Computed values

We ran optB88-vdW//rev-vdW-DF2 on the reaction 2 CoCp(CO)2(g) + 9 AlH3(N(CH3)3)(g) → Co2Al9(s) + 2 CpH(g) + 9 N(CH3)3(g) + 4 CO(g) + 25/2 H2(g) (remark: this method missed its lab check, putting depositions too far uphill) and found that its ΔE_rxn (electronic) is 1.52 eV, its reaction free energy ΔG(T = 200 °C, pi = 1 bar for each gas) is -8.77 eV, its reaction free energy ΔG(T = 300 °C, pi = 1 bar for each gas) is -10.78 eV and its reaction free energy ΔG(T = 400 °C, pi = 1 bar for each gas) is -12.79 eV. We ran r²SCAN+rVV10//rev-vdW-DF2 on the reaction Co(CO)4(g) + SiH2I2(g) → CoSi(s) + 4 CO(g) + 2 HI(g) (remark: this method missed its lab check, putting depositions too far uphill) and found that its ΔE_rxn (electronic) is 2.66 eV, its reaction free energy ΔG(T = 200 °C, pi = 1 bar for each gas) is -0.01 eV, its reaction free energy ΔG(T = 300 °C, pi = 1 bar for each gas) is -0.51 eV and its reaction free energy ΔG(T = 400 °C, pi = 1 bar for each gas) is -1.00 eV. When the reaction 29/4 NiSi2(s) + NiCp(NO)(g) → 1/4 Si3N4(s) + 33/4 NiSi(s) + 1/2 SiO2(s) + 5 SiC(s) + 5/2 H2(g) is calculated with RPBE//rev-vdW-DF2 (remark: this method missed its lab check, putting depositions too far uphill), the ΔE_rxn (electronic) is -8.03 eV, the reaction free energy ΔG(T = 200 °C, pi = 1 bar for each gas) is -8.59 eV, the reaction free energy ΔG(T = 300 °C, pi = 1 bar for each gas) is -8.60 eV and the reaction free energy ΔG(T = 400 °C, pi = 1 bar for each gas) is -8.62 eV. When the reaction Ru(C2H5)Cp(CO)2(g) + 16 O3(g) → Ru(s) + 9 CO2(g) + 5 H2(g) + 16 O2(g) is calculated with optB88-vdW//rev-vdW-DF2 (remark: this method missed its lab check, putting depositions too far uphill), the ΔE_rxn (electronic) is -54.08 eV, the reaction free energy ΔG(T = 200 °C, pi = 1 bar for each gas) is -62.89 eV, the reaction free energy ΔG(T = 300 °C, pi = 1 bar for each gas) is -64.61 eV and the reaction free energy ΔG(T = 400 °C, pi = 1 bar for each gas) is -66.30 eV. When the reaction IrCp(CO)2(g) + 23/2 O3(g) → Ir(s) + 5 CO2(g) + 2 CO(g) + H2(g) + 23/2 O2(g) + 3/2 H2O(g) is calculated with RPBE//rev-vdW-DF2 (remark: this method missed its lab check, putting depositions too far uphill), the ΔE_rxn (electronic) is -39.34 eV, the reaction free energy ΔG(T = 200 °C, pi = 1 bar for each gas) is -45.08 eV, the reaction free energy ΔG(T = 300 °C, pi = 1 bar for each gas) is -46.27 eV and the reaction free energy ΔG(T = 400 °C, pi = 1 bar for each gas) is -47.44 eV. We ran r²SCAN+rVV10//rev-vdW-DF2 on the reaction 13/4 [AlCl3]2(g) + TiI4(g) + 13/2 H2(g) → Al3Ti(s) + 13/4 AlCl2I(g) + 1/4 AlI3(g) + 13 HCl(g) (remark: this method missed its lab check, putting depositions too far uphill) and found that its ΔE_rxn (electronic) is 17.45 eV, its reaction free energy ΔG(T = 200 °C, pi = 1 bar for each gas) is 13.01 eV, its reaction free energy ΔG(T = 300 °C, pi = 1 bar for each gas) is 12.12 eV and its reaction free energy ΔG(T = 400 °C, pi = 1 bar for each gas) is 11.24 eV. We ran RPBE//rev-vdW-DF2 on the reaction TiI4(g) + 10/3 SiH3CH3(g) → TiSi2(s) + 4/3 SiI3CH3(g) + 4 H2(g) + 2 CH4(g) (remark: this method missed its lab check, putting depositions too far uphill) and found that its ΔE_rxn (electronic) is -0.39 eV, its reaction free energy ΔG(T = 200 °C, pi = 1 bar for each gas) is -1.68 eV, its reaction free energy ΔG(T = 300 °C, pi = 1 bar for each gas) is -1.94 eV and its reaction free energy ΔG(T = 400 °C, pi = 1 bar for each gas) is -2.21 eV. When the reaction Ru(acac)2(CO)2(g) + 1/3 Si3H8(g) → RuSi(s) + 2 CH3CHO(g) + 2 C2H4(g) + 4 CO(g) + 1/3 H2(g) (acac: acetylacetonate) is calculated with optB88-vdW//rev-vdW-DF2 (remark: this method missed its lab check, putting depositions too far uphill), the ΔE_rxn (electronic) is 5.14 eV, the reaction free energy ΔG(T = 200 °C, pi = 1 bar for each gas) is -0.53 eV, the reaction free energy ΔG(T = 300 °C, pi = 1 bar for each gas) is -1.61 eV and the reaction free energy ΔG(T = 400 °C, pi = 1 bar for each gas) is -2.68 eV. We ran optB88-vdW//rev-vdW-DF2 on the reaction 2 Rh(CH2CHCH2)3(g) + 9 AlH3(N(CH3)3)(g) → Rh2Al9(s) + 9 N(CH3)3(g) + 9 C2H4(g) + 21/2 H2(g) (remark: this method missed its lab check, putting depositions too far uphill) and found that its ΔE_rxn (electronic) is -3.61 eV, its reaction free energy ΔG(T = 200 °C, pi = 1 bar for each gas) is -15.15 eV, its reaction free energy ΔG(T = 300 °C, pi = 1 bar for each gas) is -17.46 eV and its reaction free energy ΔG(T = 400 °C, pi = 1 bar for each gas) is -19.76 eV. We ran rev-vdW-DF2 on the molybdenum film growth reaction MoBr4(g) + 2 BH3(g) → Mo(s) + 2 BHBr2(g) + 2 H2(g) (remark: this method missed its lab check, putting depositions too far uphill) and found that its ΔE_rxn (electronic) is -2.30 eV, its reaction free energy ΔG(T = 200 °C, pi = 1 bar for each gas) is -2.81 eV, its reaction free energy ΔG(T = 300 °C, pi = 1 bar for each gas) is -2.90 eV and its reaction free energy ΔG(T = 400 °C, pi = 1 bar for each gas) is -2.98 eV. When the reaction 3 Ir(CH2CHCH2)(CO)3(g) + 10 SiH3Cl(g) → Ir3Si5(s) + 3 CH3CHCH2(g) + 5 SiCl2(g) + 9 CO(g) + 27/2 H2(g) is calculated with rev-vdW-DF2 (remark: this method missed its lab check, putting depositions too far uphill), the ΔE_rxn (electronic) is 4.91 eV, the reaction free energy ΔG(T = 200 °C, pi = 1 bar for each gas) is -6.66 eV, the reaction free energy ΔG(T = 300 °C, pi = 1 bar for each gas) is -8.86 eV and the reaction free energy ΔG(T = 400 °C, pi = 1 bar for each gas) is -11.06 eV. When the reaction 11 Al3Ti(s) + Ti(CH3)2Cp2(g) → 12 TiC(s) + 33 Al(s) + 8 H2(g) is calculated with RPBE//rev-vdW-DF2 (remark: this method missed its lab check, putting depositions too far uphill), the ΔE_rxn (electronic) is 0.05 eV, the reaction free energy ΔG(T = 200 °C, pi = 1 bar for each gas) is -6.24 eV, the reaction free energy ΔG(T = 300 °C, pi = 1 bar for each gas) is -7.14 eV and the reaction free energy ΔG(T = 400 °C, pi = 1 bar for each gas) is -8.06 eV. When the reaction 3 RhCl(PF3)2(g) + 11 SiH2I2(g) → Rh3Si4(s) + 11/2 SiI4(g) + 6 PF3(g) + 3/2 SiCl2(g) + 11 H2(g) is calculated with r²SCAN+rVV10//rev-vdW-DF2 (remark: this method missed its lab check, putting depositions too far uphill), the ΔE_rxn (electronic) is -4.39 eV, the reaction free energy ΔG(T = 200 °C, pi = 1 bar for each gas) is -9.99 eV, the reaction free energy ΔG(T = 300 °C, pi = 1 bar for each gas) is -11.00 eV and the reaction free energy ΔG(T = 400 °C, pi = 1 bar for each gas) is -12.01 eV. We ran RPBE//rev-vdW-DF2 on the reaction NiCp(NO)(g) + 1/2 Si2Cl6(g) + 9/2 H2(g) → NiSi(s) + CpH(g) + 3 HCl(g) + NH3(g) + H2O(g) (remark: this method missed its lab check, putting depositions too far uphill) and found that its ΔE_rxn (electronic) is -2.03 eV, its reaction free energy ΔG(T = 200 °C, pi = 1 bar for each gas) is -1.87 eV, its reaction free energy ΔG(T = 300 °C, pi = 1 bar for each gas) is -1.94 eV and its reaction free energy ΔG(T = 400 °C, pi = 1 bar for each gas) is -2.00 eV. We ran optB88-vdW//rev-vdW-DF2 on the reaction Rh(C2H4)2Cp(g) + 49/4 O2(g) → Rh(s) + 9 CO2(g) + 13/2 H2O(g) (remark: this method missed its lab check, putting depositions too far uphill) and found that its ΔE_rxn (electronic) is -51.94 eV, its reaction free energy ΔG(T = 200 °C, pi = 1 bar for each gas) is -52.78 eV, its reaction free energy ΔG(T = 300 °C, pi = 1 bar for each gas) is -53.03 eV and its reaction free energy ΔG(T = 400 °C, pi = 1 bar for each gas) is -53.28 eV. When the reaction Mo((CH3)3CN)2(N(CH3)2)2(g) + 6 SiH2Cl2(g) → MoSi2(s) + 2 CH3C(CH2)CH3(g) + 4 SiHCl3(g) + 2 CH3NCH2(g) + 6 H2(g) + N2(g) is calculated with r²SCAN+rVV10//rev-vdW-DF2 (remark: this method missed its lab check, putting depositions too far uphill), the ΔE_rxn (electronic) is 2.37 eV, the reaction free energy ΔG(T = 200 °C, pi = 1 bar for each gas) is -3.41 eV, the reaction free energy ΔG(T = 300 °C, pi = 1 bar for each gas) is -4.42 eV and the reaction free energy ΔG(T = 400 °C, pi = 1 bar for each gas) is -5.45 eV. When the reaction 2 RuSi(s) + SiH3CH3(g) → Ru2Si3(s) + H2(g) + CH4(g) is calculated with r²SCAN+rVV10//rev-vdW-DF2 (remark: not checked against measurements), the ΔE_rxn (electronic) is -0.93 eV, the reaction free energy ΔG(T = 200 °C, pi = 1 bar for each gas) is -1.32 eV, the reaction free energy ΔG(T = 300 °C, pi = 1 bar for each gas) is -1.41 eV and the reaction free energy ΔG(T = 400 °C, pi = 1 bar for each gas) is -1.49 eV. We ran r²SCAN+rVV10//rev-vdW-DF2 on the reaction RuCl2(CO)3(g) + 8 Al(CH3)3(g) → RuAl6(s) + 2 AlCl(g) + 3 CO(g) + 24 CH3(g) (remark: this method missed its lab check, putting depositions too far uphill) and found that its ΔE_rxn (electronic) is 40.45 eV, its reaction free energy ΔG(T = 200 °C, pi = 1 bar for each gas) is 25.52 eV, its reaction free energy ΔG(T = 300 °C, pi = 1 bar for each gas) is 22.88 eV and its reaction free energy ΔG(T = 400 °C, pi = 1 bar for each gas) is 20.27 eV. When the reaction [Al(N(CH3)2)3]2(g) + Cu(P(CH3)3)Cp(g) → CuAl(s) + AlCp(g) + P(CH3)3(g) + 6 CH3NCH2(g) + 3 H2(g) is calculated with optB88-vdW//rev-vdW-DF2 (remark: this method missed its lab check, putting depositions too far uphill), the ΔE_rxn (electronic) is 10.85 eV, the reaction free energy ΔG(T = 200 °C, pi = 1 bar for each gas) is 3.03 eV, the reaction free energy ΔG(T = 300 °C, pi = 1 bar for each gas) is 1.66 eV and the reaction free energy ΔG(T = 400 °C, pi = 1 bar for each gas) is 0.28 eV. When the reaction 10 TaN(s) + N2H4(g) → 2 Ta5N6(s) + 2 H2(g) is calculated with r²SCAN+rVV10//rev-vdW-DF2 (remark: not checked against measurements), the ΔE_rxn (electronic) is -1.81 eV, the reaction free energy ΔG(T = 200 °C, pi = 1 bar for each gas) is -2.90 eV, the reaction free energy ΔG(T = 300 °C, pi = 1 bar for each gas) is -3.02 eV and the reaction free energy ΔG(T = 400 °C, pi = 1 bar for each gas) is -3.14 eV. When the reaction Ni(acac)2(g) + Si2H6(g) → NiSi2(s) + 3 C2H2(g) + 4 CO(g) + 7 H2(g) (acac: acetylacetonate) is calculated with RPBE//rev-vdW-DF2 (remark: this method missed its lab check, putting depositions too far uphill), the ΔE_rxn (electronic) is 10.55 eV, the reaction free energy ΔG(T = 200 °C, pi = 1 bar for each gas) is 1.09 eV, the reaction free energy ΔG(T = 300 °C, pi = 1 bar for each gas) is -0.57 eV and the reaction free energy ΔG(T = 400 °C, pi = 1 bar for each gas) is -2.24 eV. When the reaction Rh(C2H4)2Cp(g) + 2 Al(C2H5)3(g) → RhAl(s) + Al(C2H5)2Cp(g) + 5 C2H4(g) + C2H6(g) + H2(g) is calculated with r²SCAN+rVV10//rev-vdW-DF2 (remark: this method missed its lab check, putting depositions too far uphill), the ΔE_rxn (electronic) is -0.04 eV, the reaction free energy ΔG(T = 200 °C, pi = 1 bar for each gas) is -3.61 eV, the reaction free energy ΔG(T = 300 °C, pi = 1 bar for each gas) is -4.27 eV and the reaction free energy ΔG(T = 400 °C, pi = 1 bar for each gas) is -4.91 eV. We ran RPBE//rev-vdW-DF2 on the reaction Ta(CH3O)5(g) + 3 Al(CH3)3(g) → Al3Ta(s) + 5 CO(g) + 3 H2(g) + 9 CH4(g) (remark: this method missed its lab check, putting depositions too far uphill) and found that its ΔE_rxn (electronic) is 2.78 eV, its reaction free energy ΔG(T = 200 °C, pi = 1 bar for each gas) is -5.40 eV, its reaction free energy ΔG(T = 300 °C, pi = 1 bar for each gas) is -6.88 eV and its reaction free energy ΔG(T = 400 °C, pi = 1 bar for each gas) is -8.33 eV. We ran rev-vdW-DF2 on the reaction 5 MoO2Br2(g) + 4 Si2Cl6(g) + 17 H2(g) → Mo5Si3(s) + 5 SiBr2Cl2(g) + 14 HCl(g) + 10 H2O(g) (remark: this method missed its lab check, putting depositions too far uphill) and found that its ΔE_rxn (electronic) is 3.17 eV, its reaction free energy ΔG(T = 200 °C, pi = 1 bar for each gas) is 2.00 eV, its reaction free energy ΔG(T = 300 °C, pi = 1 bar for each gas) is 1.40 eV and its reaction free energy ΔG(T = 400 °C, pi = 1 bar for each gas) is 0.85 eV.